Task: estimate the vdW-DF-cx result for an isolated sheet of ordered InCl0.5Br0.5 in Amm2, #38 (1 layer).
Answer: me* 0.34 m0

Task: estimate the DFT (PBEsol) result for the (0001) surface of Li2AgP in P63/mmc (7.7 Å film).
Answer: vacuum work function 1.94 eV